DFT results

adsorbed HCOO on Ru(0001) bearing 1.3 preadsorbed 1,1,1,5,5,5-hexafluoroacetylacetonate (hfac) groups per nm², 1.59 nm² cell, hfac: hexafluoroacetylacetonate by optB88-vdW//rev-vdW-DF2 (remark: the same calculation in rev-vdW-DF2 missed its lab check on clean surfaces) → E_form (ref. H₂O(g), CH₄(g), H₂(g)) 0.39 eV
the reaction SiH3CH3* → CH3* + SiH3* on Si-terminated tetragonal MoSi2(112) precovered with 3.6 (Cp) per nm², 1.65 nm² cell by optB88-vdW//rev-vdW-DF2 (remark: not checked against measurements; the layer rearranges into a higher form than its reference, and a lower one may exist; the search may have missed a lower arrangement of the layer) → reaction energy with each species adsorbed separately 0.09 eV
single Ge atom adsorbed on Ta(110) by r²SCAN+rVV10 → shortest distance to an Ta atom at the transition state of the lowest-barrier hop 2.53 Å, height h at the TS of the most favorable hop, above the top atom of the clean surface 1.91 Å, Bader charge in the transition state (TS) of the easiest hop -0.67 e, size of the adatom's Hirshfeld spin moment at the activated state of the easiest hop 0.00 μ_B
interstitial O atom in the vicinity of the a-Al₂O₃/a-SiO₂ interface, 0.5 Å into the amorphous Al2O3 from interface 2, bonded to 1 O + 1 Si at charge +1, bonded to 1 Al + 1 Si at charge -2, Fermi level at the VBM of amorphous Al2O3, against O2 molecules by HSE06 hybrid DFT (remark: one site in one model; the defect moves or rebonds away from this site; not checked against measurements) → E_f (q = -1) 3.08 eV, E_f (q = -2) 5.20 eV
fluorinated wurtzite ZnO(0001) with 5.6 F per nm² in bridging sites, etch step *ZnF2 + *O + HF(g) + HF(g) → *ZnF2-F + *O-H + HF(g), where F is shared with Zn and Zn (HF splitting its H-F bond over ZnF2 and O, with a second HF as the proton's relay), 1.08 nm² cell by HSE06-D3(BJ)//r²SCAN+rVV10 (remark: not checked against measurements; a barrierless path may exist; a higher saddle may lie on the way; other bonds change too; the polar slab has an unscreened field; the product isn't quite the equation's; the saddle covers only a later part of the step; the saddle covers only part of the step) → reverse barrier from the adsorbed products 0.26 eV
corundum (Al₂O₃), point defect Pt_Al, net spin 0 μB at charge +1 and 1 μB at charge 0 by DD-r²SCAN (remark: from an extrapolated curve; such barriers missed their lab check, and real ones can be far lower) → electron capture barrier E_b (classical, CCD, initial charge state q = +1) 1.87 eV
amorphous In-Zn oxide (In:Zn = 2:1), In atom (bonded to 6 O at 2.09 to 2.42 Å), defect-free, quenched sample 3 by LAK on r²SCAN geometries (remark: such values missed their lab check, which had only other elements; a learned potential made the glass) → ¹¹⁵In quadrupolar coupling constant C_Q -201 MHz
m-HfO₂, W_Hf–V_O, charge -2, spin 1, on the O site with 3 Hf at a mean 2.08 Å, about C1 symmetry, nucleus: O with 3 Hf at 2.08 to 2.22 Å and 1 W at 2.18 Å, 2.18 Å from the atom with the most spin by HSE06 hybrid DFT (remark: the ground state is unsure) → isotropic ¹⁷O HFCC -0.04 MHz, anisotropic ¹⁷O hyperfine coupling constant b (A∥ = a + 2b) -3.17 MHz, ¹⁷O nuclear quadrupole coupling e²Qq/h -1.89 MHz, asymmetry parameter of the electric-field-gradient (EFG) tensor 0.83, spin density integrated over the atom's Voronoi cell 0.074 electrons, p-projected spin magnetization within the atom's PAW sphere 0.017 electrons
interstitial H in amorphous InGaZnO4 of low density (4.75 g/cm³), 168-atom sample no. 6 by HISS + transition-state theory with r²SCAN prefactors (remark: a learned potential made the glass; the activation energy is too high, to judge by measurements) → log10 D (cm²/s) at 100 °C, q = +1 -22.6, log10 D (cm²/s) at 200 °C, q = +1 -18.1
amorphous In-Ga-Zn oxide (In:Ga:Zn = 1:1:2), Zn atom (bonded to 4 O; 2.92 Å from the defect) at two interstitial H from a split H2 (charge 0; as one H on metal and a hydroxyl; the metals nearest to either H are Zn at 1.6 Å, Zn at 2.5 Å, In at 2.6 Å, In at 2.6 Å and In at 2.8 Å) by r2SCAN meta-GGA (remark: such values missed their lab check; a learned potential made the glass) → ⁶⁷Zn quadrupole coupling constant (C_Q) -24.8 MHz, EFG tensor asymmetry 0.67
SiO₂/Si₀.₇₅Ge₀.₂₅(001) strained to Si, Si dangling bond (backed by two Si and one Ge, a model of the Pb1 centre) with added O near the interface, 1.0 Å into the Si0.75Ge0.25 from interface 1 by HSE06 hybrid DFT (remark: one site in one model; the passivant also bonds to other atoms) → total spin magnetization in charge state -1 0.00 μ_B, nearest-neighbour distance of the O atom (O–Si), q = -1 1.629 Å, intrinsic atomic orbital (IAO) partial charge of O in charge state -1 -0.89 e
GaAl₃P₄ (P4̄3m, no. 215), point defect S_P, an ordered alloy, with the pure elements as reservoirs by HSE06 hybrid DFT (remark: not checked against measurements) → formation energy with the Fermi level at midgap -0.54 eV, thermodynamically stable charge state at E_F = E_VBM + E_g/2 1 e, ΔE_f(q = +1) with the Fermi energy at the VBM -1.70 eV
beta-Ga2O3 (C2/m), F on O's site next to Ti on Ga's site, charge +1, spin 1/2, on the O site with 3 Ga at a mean 1.91 Å and the Ga site with 6 O at a mean 2.00 Å, about C1 symmetry, nucleus: F with 1 Ga at 1.93 Å and 1 Ti at 2.14 Å, part of the defect, 2.14 Å from the atom with the most spin by HSE06 hybrid DFT (remark: in a test radical the isotropic part was over 25% off the all-electron value) → ¹⁹F isotropic hyperfine interaction A_iso -4.88 MHz, axial component b of the fluorine-19 hyperfine interaction (A∥ = a_iso + 2b) 12.5 MHz
an extra B atom in amorphous TiSi, in one cell, at the most stable site, with nearby atoms Si 2.00, Si 2.04, Si 2.04, Ti 2.34, Ti 2.47, Ti 2.49, Ti 2.54, Ti 2.60, Ti 2.74 Å away, without zero-point energy by r2SCAN meta-GGA (remark: not checked against measurements; a learned potential made the glass) → heat of solution per atom at the most favorable site, relative to α-rhombohedral B -0.68 eV
In substituting for Hf near the a-HfO₂/a-InGa₃Zn₂O₈ interface, 1.4 Å into the amorphous HfO2 from interface 2, at a site bonded to 6 O by TASK (remark: one site in one model; a metastable level in HSE06; the glass itself may hold the carrier; involves a charge at which the stack's own anions bond to each other; not converged with the cell's size; the same calculation in HSE06 missed its lab check) → thermodynamic transition level ε(+1/0) relative to the valence band maximum of amorphous InGa₃Zn₂O₈ 0.10 eV
clean (100) facet of TiC, ordered monolayer of the carboxylic acid C9H18O2 (R-COOH → RCOO* + ½ H2, R = octyl) by r²SCAN+rVV10 on rev-vdW-DF2 geometries (remark: this kind of calculation missed its lab check) → surface density that minimises the energy per adsorbed molecule (3.57, 4.29 and 5.36 compared) 3.57 molecules/nm²
NbSi₂ (P6₂22, no. 180), point defect Be_Nb by r2SCAN meta-GGA → q_Bader(Be) 1.47 e, Be site moment, m(Be) 0 μ_B, defect relaxation volume -2.7 Å^3, nearest Be–Si separation 2.28 Å, nearest Be–Nb separation 2.79 Å
α-cristobalite SiO₂(101) with a surface chlorine density of 4.9 nm⁻², etch step (*O)3SiCl + HF(g) + NH3(g) → (*O)2SiClF + *OH + NH3(g) (HF breaking the Si-O back bond, with NH3 as the proton's relay), 1.63 nm² cell by r²SCAN+rVV10 → final-state length of the newly formed Si–F bond 1.59 Å, final-state length of the newly formed O–H bond 0.96 Å
monoclinic ZrO2 (P21/c), Sc on Zr's site next to Ta on Zr's site, charge +1, spin 1/2, about C1 symmetry, nucleus: O with 1 Sc at 2.14 Å and 2 Zr at 2.20 to 2.26 Å, with the most spin by HSE06 hybrid DFT → isotropic ¹⁷O HFCC -43.6 MHz, anisotropic ¹⁷O hyperfine coupling constant b (A∥ = a + 2b) -123 MHz, ¹⁷O nuclear quadrupole coupling e²Qq/h -14.8 MHz, asymmetry parameter of the electric-field-gradient (EFG) tensor 0.11, spin density integrated over the atom's Voronoi cell 0.843 electrons, s-orbital spin population in the atom's PAW sphere 0.012 electrons
interstitial Mg atom in amorphous hydrogenated silicon carbonitride, a-SiCN:H, containing 21 at.% H, charge +2, mean over cells' lowest sites by r2SCAN meta-GGA (remark: this method missed its lab check; the glass is a bond-switching model; the guest binds to a flaw of the glass in some cells) → d_NN of Mg 2.02 Å
H₃PO₄ attack on a MoO₂(OH)-OMoO₂OH cluster representing MoO₃ with Mo–O bond rupture in aqueous medium, 4 further explicit waters, etchant at 1 mol/L, a path on which the metal first binds the new group by ωB97M-V/SMD//B3LYP-D4 (remark: this method missed its lab check; the metal has fewer neighbors than in many solids, so may react far more easily than its film; the metal may hold too few waters; ωB97M-V's barriers on metals are below measured ones; forms with a further bridge, which can be much lower, were left out) → contribution of the gas-phase electronic energy to Δ‡G at T = 25 °C -12.7 kJ/mol, continuum solvation contribution to ΔG‡ at 25 °C 63.5 kJ/mol, ZPE part of the Gibbs barrier (25 °C) -7.4 kJ/mol, thermal enthalpy term ΔH‡_therm of the Gibbs energy of activation at 25 °C -1.3 kJ/mol, entropy term (-TΔS) of the free energy barrier at 25 °C 2.9 kJ/mol
amorphous mixed oxide of indium, gallium and zinc in the atomic proportions 1:3:6, O atom (bonded to 1 In, 1 Ga and 2 Zn; 2.94 Å from the defect) at interstitial H (charge +1; as a hydroxyl; nearest metals Zn at 2.3 Å, Zn at 2.4 Å, Ga at 2.5 Å, Zn at 2.6 Å and Ga at 2.7 Å) by r2SCAN meta-GGA (remark: not checked against measurements; a learned potential made the glass; without the cell's charged background, about 0.2 eV higher per unit of positive charge; with the core hole its sign may differ) → initial-state O 1s core-level binding energy shift relative to the O average in the defect-free film 0.37 eV, O 1s BE shift (initial state only, same atom, defective minus pristine) -0.03 eV
pseudomorphic Si0.5Ge0.5 on Si(001), Ge atom (bonded to 3 Si at 2.41 to 2.46 Å; 3.5 Å from the defect's centre; 0.5 Å into the Si0.5Ge0.5 from the interface) at a Si vacancy (charge -2; 2.0 Å into the Si from the interface) in a stack by HSE06 ΔSCF (remark: atoms' shifts narrowly missed their lab check; one small model of the interface) → Ge 2p BE shift (reference: mean line position inside defect-free Si₀.₅Ge₀.₅) -1.06 eV
amorphous ternary oxide containing gallium and zinc in a mole ratio of 1 to 1, Zn atom (neighbours O at 1.87, 1.95, 1.97 and 2.45 Å; nearest metal Zn at 2.74 Å; 2.5 Å from the defect) at an O vacancy (charge +2; the missing O was bonded to 4 Zn; nearest metals Zn at 2.3 Å, Zn at 2.5 Å, Zn at 2.7 Å, Zn at 2.7 Å and Ga at 3.3 Å) by r²SCAN ΔSCF (remark: not checked against measurements; a learned potential made the glass; without the cell's charged background, about 0.2 eV higher per unit of positive charge) → Zn 2p binding energy relative to the average for zinc in the defect-free film 0.65 eV